Computed values

aqueous conversion of [WO2F(OH)2(H2O)]⁻ (distorted octahedral, singlet) to [WO2F(OH)2]⁻ (square pyramidal, singlet), reaction balanced with liquid water / PBE0-D3(BJ)/SMD//B3LYP-D4 with no outer waters (remark: not checked against measurements) / standard Gibbs energy change at 25 °C: -9.1 kJ mol⁻¹
clean Ru(0001), inhibitor layer of dichlorodimethylsilane (bound by SiMe2Cl2 → SiC2H5Cl2* + ½ H2), 1.57 nm² supercell / r²SCAN+rVV10 (remark: this method missed its lab check on layers' densities and losses; a denser layer of further products may form; a molecule has in effect broken) / saturation density of molecules, until sites are exhausted or further molecules bind over 0.6 eV more weakly than the first: 2.5 molecules per nm²
wurtzite GaN alloyed with B at 4.17% of the cation sites, (0001) thin film, in-plane biaxial strain -2%, one Ga46B2N48 quasirandom supercell, homogeneous ferroelectric switching along the path through the planar h-BN-like configuration / r²SCAN+rVV10 (remark: this method missed its lab check; real films switch at far lower fields) / intrinsic coercive field from the maximum slope of the switching path, forward: 49.4 MV/cm / intrinsic coercive field for backward switching, from the steepest slope of the energy path: 49.5 MV/cm
AlBr2I* → AlBr2* + I* on the Al-terminated Al3Ta(110) surface / harmonic transition-state theory on r²SCAN+rVV10//rev-vdW-DF2 (remark: the same calculation in rev-vdW-DF2 missed its lab check on barriers) / log10 k_fwd (s⁻¹) at 200 °C: 8.1 / log10 k_fwd (s⁻¹) at 300 °C: 8.9 / log10 k_fwd (s⁻¹) at 400 °C: 9.4 / lg(k_rev/s⁻¹) at 300 °C, site-normalised, unit coverages: 11.3 / log10 of the reactive sticking probability at 300 °C: 0.0
clean C54-TiSi2(001) slab, C atom (bonded to 2 F and C, and to Si of the surface) of intact adsorbed hexafluorobutadiene, θ = 0.64 nm⁻² / r²SCAN+rVV10 (remark: the thin slab distorts; the surface is metastable, as it has a lower form; at best metastable, as a reacted form is lower) / d_min(C–F): 1.35 Å / d_max(C–F): 1.49 Å / C–C bond length: 1.52 Å / C–Si(surf) bond length: 1.99 Å / height z (z = 0 at the top heavy atom of the adsorbate-free surface): 1.9 Å
the Al adatom on Al/Mo-terminated A15 Mo3Al(100), ideal cut, lowest-energy termination / r2SCAN (remark: not checked against measurements; may include the magnetism of the slab's underside; uses lower magnetic states in which it wasn't relaxed; this ideal face wouldn't be stable in equilibrium) / Vineyard attempt frequency (along the faster of two perpendicular surface axes): 9.1 THz / magnitude of the saddle's imaginary frequency (along the faster of two perpendicular surface axes): 2.0 THz
interstitial H in a-InGaZnO4 cooled at a rate of 270 K ps⁻¹, averaged over sites / HSE06 (remark: a learned potential made the glass; not checked against measurements; only 14 of 32 sites gave a value; in r2SCAN it would probably ionise first at some sites; a larger cell would probably lower r2SCAN's barrier at some sites) / min. single-hop energy barrier for hydroxyl formation from H bound to metal, charge state -1: 1.10 eV
rutile-type TiO2 with 1 Sc and 1 Sb substituted on the Ti sublattice per 8-formula-unit cell, most stable configuration found, cell and ions fully relaxed, C2/m symmetry / r²SCAN+rVV10 (remark: not checked against measurements) / largest O displacement magnitude u_max from ideal positions: 0.12 Å